{"formula": "RhCl3 adsorbed on Si-terminated MnP-structured RhSi(011) (b < a < c) precovered with 7.6 Cl nm⁻²", "case": "in-plane cell area 1.58 nm²", "xc": "rev-vdW-DF2", "remark": "the layer rearranges into a higher form than its reference, and a lower one may exist; an adsorbed state may be short-lived", "shortest adsorbate-to-substrate Rh–Si bond distance [Å]": 2.22, "shortest Rh-Rh bond length at the adsorbate/surface interface [Å]": 2.72, "shortest adsorbate-to-substrate Cl–Rh bond distance [Å]": 2.54, "shortest adsorbate-to-substrate Cl–Si bond distance [Å]": 2.17, "d_max(Rh-Cl) within the adsorbate [Å]": 2.56}